[r2SCAN meta-GGA] rhombohedral Hf2MoCr3 (R-3m): Vzz(Hf) = 3.01 ×10²¹ V/m², EFG asymmetry parameter η at the Hf site = 0.34, Hf quadrupolar coupling constant CQ (absolute value) = 245 MHz, highest NQR transition frequency for Hf = 52.0 MHz, Vzz(Mo) = 4.34 ×10²¹ V/m², EFG asymmetry parameter η at the Mo site = 0.48
[r2SCAN meta-GGA] tetragonal Sr2Pd3AuGe4 (P-4m2): Vzz(Sr) = 1.02 ×10²¹ V/m², EFG asymmetry parameter η at the Sr site = 0.19, Sr quadrupolar coupling constant CQ (absolute value) = 7.55 MHz, highest NQR transition frequency for Sr = 1.25 MHz
[r2SCAN meta-GGA] Sc4Bi2PSe (P2/m): elastic stiffness C11 = 132 GPa, elastic stiffness C12 = 40.3 GPa, elastic stiffness C13 = 55.7 GPa, elastic stiffness C22 = 131 GPa, elastic stiffness C23 = 57.2 GPa, elastic stiffness C33 = 128 GPa
[r2SCAN+rVV10 shifted to the HSE06 gap] monoclinic Cs4Au2HBr (P2/m): refractive index (589 nm, 6° from c) = 1.98, index of refraction for b-polarized light (589 nm) = 1.99, refractive index at 589 nm nearly normal to the bc plane = 2.00